Calculated properties

Compound & Case & Method & Result \\
\hline
the reaction Al(CH3)ClF* → AlClF* + CH3* on Al/Ru-terminated RuAl(110) & - & rev-vdW-DF2 & length of the breaking Al-C bond in the transition state 2.31 angstrom; magnitude of the TS imaginary frequency with the slab atoms held fixed 130 1/cm; Q_ads^TS (Bader, net) 0.12 e; zero-point energy correction to the forward activation energy -0.02 eV \\
Al(C2H5)3* → Al(C2H5)2* + C2H5* over NiAl(110) terminated by Al and Ni, iPr-amd precoverage 0.6 nm⁻² & 1.64 nm² cell, iPr-amd: N,N'-diisopropylacetamidinate & rev-vdW-DF2 & length of the breaking Al-C bond in the transition state 2.74 angstrom; magnitude of the TS imaginary frequency with the slab atoms held fixed 73 1/cm; Q_ads^TS (Bader, net) 0.06 e; zero-point energy correction to the forward activation energy -0.01 eV \\
reaction Al(CH3CH(CH2)CH3)3I* + ZrI3* → Al(CH3CH(CH2)CH3)2I* + Zr(CH3CH(CH2)CH3)I3* on Al-terminated D023-ZrAl3(110) & - & rev-vdW-DF2 & length of the breaking Al-C bond in the transition state 2.90 angstrom; C–Zr distance in the transition state, forming bond 2.51 angstrom; magnitude of the TS imaginary frequency with the slab atoms held fixed 49 1/cm; Q_ads^TS (Bader, net) -1.17 e; zero-point energy correction to the forward activation energy 0.02 eV \\
bond-breaking step Al(C2H5)I2* → AlI2* + C2H5* on η2-CuAl(001) (b < c < a) terminated in Al/Cu & - & rev-vdW-DF2 & length of the breaking Al-C bond in the transition state 2.81 angstrom; magnitude of the TS imaginary frequency with the slab atoms held fixed 42 1/cm; Q_ads^TS (Bader, net) -0.52 e; zero-point energy correction to the forward activation energy -0.03 eV \\